{"compound": "SmPd2Ge2", "space_group": "I4/mmm", "method": "r2SCAN", "permittivity at 633 nm (ε1)": -3.6, "permittivity at 633 nm (ε2)": 9.1}
{"compound": "AuK2H", "space_group": "No. 63", "method": "r2SCAN+rVV10", "volume [Å³ per atom]": 28.0}
{"compound": "C8H4O4Zn", "space_group": "No. 14", "method": "r2SCAN+rVV10", "electron mass within layers [m_e]": 4.6, "electron density of states mass [m_e]": 5.8, "effective density of conduction states at 300 K [per cm³]": 3.5e+20, "distance to the next conduction band [eV]": 0.00, "hole mass [m_e]": 11, "hole mass within layers [m_e]": 9.2}
{"compound": "Al3Ir2NiTi3", "space_group": "No. 189", "method": "r2SCAN", "elastic constant (C11) [GPa]": 312, "elastic constant (C12) [GPa]": 138, "elastic constant (C13) [GPa]": 122, "elastic constant (C33) [GPa]": 277, "elastic constant (C44) [GPa]": 109}
{"compound": "Sn2Rh2Hf", "space_group": "No. 59", "method": "r2SCAN", "volume [Å³ per atom]": 19.4}
{"compound": "IrNiCoFe", "space_group": "No. 47", "method": "r2SCAN", "mean Bader charge (Fe) [e]": 0.63, "mean Bader charge (Co) [e]": 0.26, "mean Bader charge (Ni) [e]": -0.03, "mean Bader charge (Ir) [e]": -0.86}
{"compound": "Sn2Fe2La2C", "space_group": "No. 12", "method": "r2SCAN", "nearest neighbours (Fe–C) [Å]": 1.81, "nearest neighbours (Fe–Sn) [Å]": 2.59, "nearest neighbours (La–C) [Å]": 2.82}
{"compound": "WK2Br2Cl4", "space_group": "No. 87", "method": "r2SCAN+U+rVV10", "quadrupole coupling size (Cl) [MHz]": 22.3, "highest NQR line (Cl) [MHz]": 11.4}
{"compound": "TaMoAu", "space_group": "P21/m", "method": "r2SCAN", "mean interband ε2 from 800 to 2500 nm": 34}
{"compound": "Tl3Er", "space_group": "No. 221", "method": "r2SCAN", "bulk modulus [GPa]": 56}
{"compound": "NpLi2Cs2Se4", "space_group": "No. 12", "method": "r2SCAN+rVV10", "sizes of spin moments (with spin-orbit coupling, Np) [μB]": 2.89}
{"compound": "Cr3InSe3", "space_group": "No. 176", "method": "r2SCAN", "hole mass (in the ab plane) [m_e]": 22, "hole mass (along c) [m_e]": 2.5}
{"compound": "SrRh3BAs", "space_group": "Cmcm", "method": "r2SCAN", "resistivity times mean free path along worst axis [×10⁻¹⁶ Ω m²]": 35.4}
{"compound": "C7H5KO5S", "space_group": "No. 2", "method": "r2SCAN+rVV10", "mean electron mass [electron masses]": 5.70}
{"compound": "AlV6Ti", "space_group": "No. 38", "method": "r2SCAN", "electrons per atom (filled shells, Ti 3d)": 3.0, "band centre from the Fermi level (filled shells, Ti 3d) [eV]": -1.68, "electrons per atom (filled shells, V 3d)": 3.9, "band centre from the Fermi level (filled shells, V 3d) [eV]": -1.74, "electrons per atom (filled shells, Al 3p)": 2.8, "band centre from the Fermi level (filled shells, Al 3p) [eV]": -2.79}
{"compound": "C12H12B2F4N4O", "space_group": "No. 4", "method": "r2SCAN+rVV10", "nearest neighbours (H–N) [Å]": 1.01, "nearest neighbours (C–H) [Å]": 1.08, "nearest neighbours (C–O) [Å]": 1.30, "nearest neighbours (C–N) [Å]": 1.31, "nearest neighbours (B–F) [Å]": 1.37, "nearest neighbours (C–C) [Å]": 1.38}